Calculated properties

According to LDA (VWN), MnTe2 (Fd-3m) has a net magnetization of 0.97 μ_B/atom. At the HSE06 level, MnIn2S2Se2 (C2) (ferromagnetic alignment) shows a net magnetization of 0.71 μ_B/atom. According to HSE06, Pu2O2S (P-3m1) (+2.4% uniaxial strain along [0001]) has a net magnetization of 2.00 μ_B/atom. According to PBEsol, TiMoTaO6 (P-31c) (+1.5% uniaxial strain along [11-20]) has a net magnetization of 0.33 μ_B/atom. At the HSEsol level, Fe5Co2Ni (R3m) ((0001) biaxial strain, ε = +3.6%) shows a net magnetization of 2.48 μ_B/atom. According to HSEsol, Gd2B3C2 (Cmmm) (uniaxial [001] strain of +1.5%, laterally clamped) has a net magnetization of 2.06 μ_B/atom. At the PBEsol level, Cr3Pt12Al (P4/mmm) shows a net magnetization of 0.48 μ_B/atom. According to r²SCAN+D3(BJ), VBr3 (C2/m) (on the lattice of VCl3) has a net magnetization of 0.50 μ_B/atom. According to PBEsol, FePd3B4 (Pmm2) (up-up-down spin configuration) has a net magnetization of 0.05 μ_B/atom. According to LDA, LiNi5 (P-62m) has a net magnetization of 0.41 μ_B/atom. According to vdW-DF-cx, Co3Ni2Cu (C2/m) has a net magnetization of 0.99 μ_B/atom. At the r2SCAN level, PuOs2 (P63/mmc) (+0.75% shear strain between [1-100] and [11-20]) shows a net magnetization of 1.36 μ_B/atom.